Q: What does HSE06+rVV10 on r²SCAN+rVV10 geometries give for one Cu atom on free-standing monolayer 1T-ZrS2 with two S vacancies, one in each face and as close as they can be (remark: not checked against measurements; the empty opening is metastable)?
A: The Eb for penetration through the sheet, from the landing site is 0.98 eV.

Q: What does rev-vdW-DF2 give for an AbA-BcB-stacked parallel H-MoTe2 bilayer (at +2% biaxial strain, sites lettered from the bottom, anions in capitals) (remark: not checked against measurements; sensitive to the choice of valence shells)?
A: The vdW gap d_vdW (atomic plane to atomic plane) is 3.384 Å.

Q: What does HSE06-D3(BJ)//r²SCAN+rVV10 give for the reaction Br* + H* → HBr(g) (recombinative desorption) at an atom of a step's edge and a top atom bonded to it (C-Br and Si-H) on H-precovered 4H-SiC(0001) surface with bilayer steps, bare only where the reaction needs open sites (2.62 nm² cell) (remark: not checked against measurements)?
A: The reaction energy with products at infinite separation is 2.09 eV.

Q: What does optB88-vdW//r²SCAN+rVV10 give for the reaction SiMe3(NMe2) → C5H14NSi* + H* (by C-H scission; SiMe3(NMe2) = (dimethylamino)trimethylsilane) on bare Ir(111) (1.02 nm² cell) (remark: not checked against measurements)?
A: The energy of the adsorbed products relative to the separated reactants, with surface annealing is -1.49 eV.

Task: estimate the rev-vdW-DF2 result for CH2NC on the Si-terminated (110) surface of Mo5Si3.
Answer: net Bader charge of the adsorbate -0.46 e, ΔΦ upon adsorption (1 adsorbate per 1.01 nm²) -0.65 eV and top harmonic vibrational frequency of the adsorbed species 3089 cm^-1

Task: estimate the PBEsol on r²SCAN geometries result for an extra Al atom in organosilicate glass (SiCOH) with CH2 as a quarter of its bridges (mean over cells' lowest sites) (remark: not checked against measurements; the glass is a bond-switching model).
Answer: (3+/+) transition level above the valence band 0.17 eV and (+/0) donor level above the valence band 3.72 eV

Q: What does ωB97M-V/SMD//B3LYP-D4 give for the first transition state in the aqueous oxidation of the Si-Si bond of Si(SiH3)F2-SiH3 (a cluster model of silicon) by H2O2 with HF (3 further explicit waters, etchant at 1 mol/L, its parts already together, multistep oxidation; at this point: Si-O forms and H transfer)?
A: The Wiberg index of the scissile Si–Si bond to the leaving group is 0.93, the partial charge on the central Si from IAO population analysis is 1.13 e, the IAO charge on the leaving Si is 0.35 e and the Wiberg bond index of the forming Si–O bond is 0.35.

Q: What does r²SCAN+rVV10 give for Mg-V co-doped wurtzite AlN with 4.17% Mg and 2.08% V on the cation sites (stress-free, one quasi-random Al45Mg2VN48 cell, uniform polarization reversal through the layered hexagonal structure) (remark: not checked against measurements)?
A: The energy barrier to polarisation reversal, ΔEb is 194.8 meV per formula unit, the energy of the switched state relative to the initial state, with the dopant sites unchanged is 0.8 meV per formula unit and the spontaneous polarization Ps (half the switched charge along c) is 133.5 μC/cm2.

Q: What does r²SCAN-D4//ωB97X-D3(BJ) give for gas-phase dissociative attachment (e + Ni(C2H4)(CO) → CO + Ni(C2H4)⁻) (remark: not checked against measurements)?
A: The reaction threshold energy from thermochemistry at 0 K is 2.06 eV.

Q: What does ωB97M-V/C-PCM//B3LYP-D4 give for the aqueous reaction of water with the HfO2 model cluster Hf(OH)3-OHf(OH)3 that breaks the Hf–O bond (3 further explicit waters, in pure water, hydrolysis) (remark: this method missed its lab check; the metal has fewer neighbors than in many solids, so may react far more easily than its film; the metal may hold too few waters; ωB97M-V's barriers on metals are below measured ones; forms with a further bridge, which can be much lower, were left out)?
A: The largest free energy barrier at 25 °C measured from the reactants or any preceding minimum is 67.3 kJ mol⁻¹ and the log10 of the Eyring rate constant per bond (s⁻¹) in pure water at 25 °C is 1.0.

Task: estimate the r²SCAN-D4/SMD//B3LYP-D4 with no outer waters result for the ligand exchange reaction [Cu(H2O)6]²⁺ + N2H4 → [Cu(N2H4)(H2O)5]²⁺ + H2O in water (ligand, in any protonation state: hydrazine) (remark: the same calculation in ωB97M-V/SMD missed its lab check; the method's mean absolute error on like measurements is 8.8 log units).
Answer: log K for binding at 25 °C 10.2

Q: What does PBEsol on rescaled r²SCAN geometries give for the V_N–H complex in TaN (tantalum mononitride) (P-6m2, No. 187) (remark: not checked against measurements)?
A: The log₁₀ cv for 50% H trapping at 100 °C (cv in vacancies per host atom) is -11.6, the log₁₀ cv for 50% H trapping at 400 °C (cv in vacancies per host atom) is -6.9 and the log₁₀ cv for 50% H trapping at 800 °C (cv in vacancies per host atom) is -4.8.

Task: estimate the ωB97X-D3(BJ) result for gaseous SrCl2 (name: strontium dichloride).
Answer: ω_harm (mode 1 of 3, numbered by increasing wavenumber) 24 cm^-1, ω_harm (mode 2 of 3, numbered by increasing wavenumber) 282 cm^-1 and ω_harm (mode 3 of 3, numbered by increasing wavenumber) 331 cm^-1

Task: estimate the ωB97M-V/SMD//B3LYP-D4 result for Si-N hydrolysis in Si(OSiH3)2(OH)-NHSiH3 (SiON cluster model, aqueous, H3PO4-assisted) (3 further explicit waters, etchant at 1 mol/L, associative path) (remark: this method missed its lab check).
Answer: E_elec(RC) rel. to isolated reactants -29.2 kJ mol⁻¹, ΔE‡_el (separated reactants → TS1, Si-O bond formation) -21.3 kJ mol⁻¹, electronic energy of INT1 (adduct) relative to the isolated reactants -42.6 kJ mol⁻¹, electronic energy of the hydrogen-transfer transition state (TS2) referenced to the infinitely separated reactants -33.9 kJ mol⁻¹, E_elec rel. to isolated reactants (2nd intermediate, adduct) -54.8 kJ mol⁻¹ and ΔEel of the Si–N bond-breaking transition state TS3 vs. separated reactants -43.9 kJ mol⁻¹

Task: estimate the HSE06 on r²SCAN geometries result for an O atom (bonded to 3 In and 1 Zn; 3.33 Å from the defect) at an O vacancy (charge 0; the missing O was bonded to 1 In, 1 Ga and 1 Zn; nearest metals Zn at 1.5 Å, Ga at 1.7 Å, In at 2.7 Å, Zn at 3.2 Å and Zn at 3.4 Å) in amorphous phase of In-Ga-Zn-O with 5:1:6 cation stoichiometry (remark: such values missed their lab check; a learned potential made the glass; it may ionize in a larger cell).
Answer: ¹⁷O quadrupole coupling C_Q (eQV_zz/h) 2.10 MHz

Q: What does scalar-relativistic MP2 give for an isolated system of two neutral ruthenium atoms (lowest electronic state found, head-on collision, by centre-of-mass energy) (remark: not checked against measurements; less sure, as one determinant describes the pair poorly; far from CCSD(T), as second order isn't enough)?
A: The turning-point distance for a collision energy of 10 eV is 1.451 Å and the turning-point distance for a collision energy of 30 eV is 1.318 Å.